First-principles data

compound & system & functional & remark & O 1s core ionization energy (relative to the vacuum level of the surface with no adsorbate, calibrated using one experimental peak) [eV] & ΔE$_B$(O 1s) relative to the substrate line [eV] & initial-state term of ΔE$_B$(O 1s) relative to the substrate line [eV] & final-state (screening) contribution to the O 1s binding energy shift from the substrate line [eV] \\
\hline
amorphous SiO$_2$ surface with OH at an areal density of 4.1 nm⁻² & O atom (in a molecule with no bond to the surface; bonded to C; accepting 2 H bonds from O) of intact adsorbed hexafluoroacetylacetone (enol), adsorbate coverage of 0.69 per nm² & r2SCAN ΔSCF on r2SCAN+rVV10 geometries & its lab check passed, but had no case like this; one small patch, and a learned potential made the glass; the surface is metastable, as it has a lower form & 538.45 & 0.25 & 0.78 & -0.53 \\